{"compound": "Al₂Ni₆Y₃", "space_group": "Im3̄m, no. 229", "system": "at the r2SCAN equilibrium geometry", "method": "r2SCAN + SOC", "mean Fermi velocity [×10⁵ m/s]": 2.70}
{"compound": "electron-induced loss of a singly charged oxygen cation from gas-phase VOF₂ leaving neutral VF₂ and 2 free electrons", "method": "CCSD(T)//ωB97X-D3(BJ)", "remark": "not checked against measurements; a large triples correction", "thermochemical threshold energy at 0 K [eV]": 19.61}
{"compound": "gaseous Mg(iPr-amd)", "system": "name: (N,N'-diisopropylacetamidinato)magnesium", "method": "ωB97X-D3(BJ)", "Mg-N distance (center to ligand) [Å]": 2.063, "N-Mg-N angle [degrees]": 66}
{"compound": "gaseous NbFCl", "system": "name: chlorofluoroniobium", "method": "ωB97M-V//ωB97X-D3(BJ)", "remark": "not checked against measurements; a ground state's spin is unsure", "adiabatic electron affinity [eV]": 1.26, "anion vertical detachment energy [eV]": 1.30}
{"compound": "grain boundary diffusion of P along the Σ5 (310)[001] symmetric tilt grain boundary in fcc Cu", "method": "PBEsol", "remark": "the same calculation in r2SCAN missed its lab check", "segregation energy from its most stable site in bulk Cu (negative if bound) [eV]": -0.70}
{"compound": "α-quartz SiO₂", "space_group": "P3₂21, no. 154", "system": "N(O) defect, charge 0, spin 1/2, about C1 symmetry, nucleus: N with 2 Si at 1.70 to 1.71 Å, part of the defect and with the most spin", "method": "DD-PBE0 on HSE06 geometries", "isotropic ¹⁴N hyperfine coupling a [MHz]": 26.7, "axial ¹⁴N hyperfine coupling b (A∥ = a + 2b) [MHz]": 40.4, "quadrupole coupling eQVzz/h of ¹⁴N [MHz]": 5.96, "net spin on the atom (in its Voronoi cell) [electrons]": 0.901}
{"compound": "LiAl₃", "space_group": "Pm3̄m, no. 221", "system": "v(Al) defect", "method": "RPBE", "remark": "the same calculation in r2SCAN missed its lab check on diffusion in compounds; its lowest form is Li vacancy plus Li on Al's site", "effective formation energy (stoichiometric crystal at 300 °C) [eV]": 0.82}
{"compound": "the gas-phase reaction SiCpF3 → SiF3 + Cp", "method": "PBE0-D3(BJ)", "remark": "not checked against measurements", "bond dissociation enthalpy at 298 K [kJ/mol]": 330.0, "reaction entropy at 298 K and 1 bar [J/(mol K)]": 189}
{"compound": "zincblende AlP", "system": "Sb(P) defect, zero net charge", "method": "PBEsol (partly with r2SCAN force constants) + T-matrix and Boltzmann transport", "remark": "the same calculation in r2SCAN missed its lab check", "threshold defect concentration (lowering the lattice thermal conductivity at 300 K by 10%) [cm⁻³]": 2.4e+18, "threshold defect concentration (lowering the lattice thermal conductivity at 300 K by 50%) [cm⁻³]": 7.8e+19}
{"compound": "Ru", "space_group": "P6₃/mmc, no. 194", "system": "(0001)[11̄00] shear with a fixed superimposed hydrostatic pressure of 4 GPa, other stresses relaxed to their hydrostatic values, stress and strain in excess of the hydrostatic preload", "method": "r2SCAN", "true shear stress (at 1.4% shear strain) [GPa]": 2.88, "true shear stress (at 3.5% shear strain) [GPa]": 7.10, "true shear stress (at 7% shear strain) [GPa]": 13.4, "true shear stress (at 10.5% shear strain) [GPa]": 17.5, "true shear stress (at 12.2% shear strain) [GPa]": 18.5, "true shear stress (at 14% shear strain) [GPa]": 18.3}
{"compound": "reaction in water with HBr and W(O)₂(OH)(OW(O)₂(OH)) as reactants and W(O)₂Br(OH) and W(O)₂(OH)₂ as products", "system": "solutes in molecular (undissociated) form, 1 M in pure water, implicit solvation only", "method": "DLPNO-CCSD(T)/CBS//B3LYP-D4 plus ωB97M-V/SMD solvation", "remark": "checked against only a few measurements", "Gibbs energy of reaction at 25 °C [kJ/mol]": -0.4}
{"compound": "ordered Sc₀.₁₂₅Al₀.₈₇₅N", "space_group": "Cm, no. 8", "system": "C(Al) defect, atomically ordered alloy, substitution at the 2a Wyckoff site, 4 neighbouring N atoms, average site–N distance 1.91 Å", "method": "r2SCAN", "distance from the C atom to its nearest neighbour, N (charge +1) [Å]": 1.39, "displacement of the C atom from the lattice site (charge +1) [Å]": 0.64, "distance from the C atom to its nearest neighbour, N (charge -2) [Å]": 1.43, "displacement of the C atom from the lattice site (charge -2) [Å]": 1.16}
{"compound": "otherwise hydrogen-terminated 4H-SiC(0001) surface with steps one bilayer high", "system": "reaction SiH4(g) → SiH3* + H* (dissociative adsorption; SiH3 goes to the C atom and H to the Si atom) at an atom of a step's edge and a top atom bonded to it (bare C and bare Si), lateral cell area of 2.62 nm²", "method": "transition-state theory on HSE06-D3(BJ)//r2SCAN+rVV10", "remark": "r2SCAN+rVV10 missed its lab check on barriers", "log10 of the rate of crossing the barrier in s⁻¹ (from the gas at 1 Torr, per free site, 1100 °C)": 3.8, "log10 of the rate of crossing the barrier in s⁻¹ (from the gas at 1 Torr, per free site, 1350 °C)": 3.7, "log10 of the rate of crossing the barrier in s⁻¹ (from the gas at 1 Torr, per free site, 1600 °C)": 3.6, "log10 of the rate constant of crossing the barrier in s⁻¹ (from the adsorbed state, 1100 °C)": 11.1, "log10 of the rate constant of crossing the barrier in s⁻¹ (from the adsorbed state, 1350 °C)": 11.1, "log10 of the rate constant of crossing the barrier in s⁻¹ (from the adsorbed state, 1600 °C)": 11.1}
{"compound": "added hydrogen atom in amorphous MoN", "system": "in one cell, at the most stable site, with nearby atoms N 1.03, Mo 2.48, N 2.61 Å away, without zero-point energy", "method": "RPBE on rescaled r2SCAN geometries", "remark": "not checked against measurements; a learned potential made the glass", "solution energy at the most stable site (per atom, from H2 gas) [eV]": -0.14}
{"compound": "reaction Mo((CH3)3CN)* → Mo(CH3C(CH2)(CH3)N)* + H* on Mo(111)", "method": "RPBE//rev-vdW-DF2", "activation barrier from the adsorbed reactant [eV]": 0.91}
{"compound": "Si dangling bond (backed by two Si and one O) with As in place of the Si near the interface of HfO2/SiO2 on Si(001)", "system": "0.6 Å into the silicon from its upper (001) interface with SiO₂ (interface 1)", "method": "HSE06", "remark": "one site in one model; this method missed its lab check", "isotropic As-75 hyperfine coupling of the atom with the most spin (charge state -1) [MHz]": 27.6}